Computed values

Cd₃HgSe₂Te₂ in Pmm2, -2% (001) biaxial strain
functional: LDA
ΔE vs. the undeformed cell: 3.512 meV atom⁻¹
avg. in-plane stress (+ = tension): -0.903 GPa

W3MoSe8 in Pmm2, -1.5% biaxial strain in the (010) plane
functional: GFN1-xTB (tight binding)
ΔE vs. the undeformed cell: 5.087 meV atom⁻¹
avg. in-plane stress (+ = tension): -2.964 GPa